{"formula": "LaNiNpO6", "sg": "#163", "xc": "r2SCAN+U", "number of 6d electrons per neptunium atom in filled states": 1.7, "occupied Np 6d band centre relative to the VBM [eV]": -3.90, "number of 5f electrons per neptunium atom in filled states": 3.5, "occupied Np 5f band centre relative to the VBM [eV]": -2.32, "number of 2p electrons per oxygen atom in filled states": 4.6, "occupied O 2p band centre relative to the VBM [eV]": -2.50}
{"formula": "YRh2B2", "sg": "I4/mmm", "xc": "DFT-r2SCAN", "bulk elastic modulus [GPa]": 128}
{"formula": "KLuBeS3", "sg": "#63", "xc": "DFT-r2SCAN", "occupied S 3p band centre relative to the VBM [eV]": -1.99}
{"formula": "Mg3Cu2Zn", "sg": "P4/mmm", "xc": "DFT-r2SCAN", "stiffness matrix element C11 [GPa]": 90.5, "stiffness matrix element C12 [GPa]": 59.4, "stiffness matrix element C13 [GPa]": 61.5, "stiffness matrix element C33 [GPa]": 82.3, "stiffness matrix element C44 [GPa]": 68.4, "stiffness matrix element C66 [GPa]": 66.9}
{"formula": "Li2V6O15", "sg": "#12", "xc": "r2SCAN+U", "total magnetic moment per atom [μ_B/atom]": 0.09}
{"formula": "Rb3BiNp2Se6", "sg": "#12", "xc": "r2SCAN+rVV10", "density of states effective mass for electrons [mₑ]": 4.4, "CB effective density of states at 300 K [per cm³]": 2.3e+20, "spacing of the two lowest conduction bands in the spin channel of the CBM [eV]": 0.00, "energy separation to the opposite-spin conduction band minimum [eV]": 0.41, "hole effective mass m_h* [mₑ]": 4.6, "hole DOS effective mass [mₑ]": 3.1}
{"formula": "ScMnC", "sg": "#12", "xc": "DFT-r2SCAN", "resistivity × MFP, worst axis [×10⁻¹⁶ Ω m²]": 64.4}
{"formula": "Ta2NbS6", "sg": "#12", "xc": "r2SCAN+rVV10", "Nb quadrupolar coupling magnitude [MHz]": 46.7, "Nb NQR frequency ν_NQR (highest line) [MHz]": 7.60}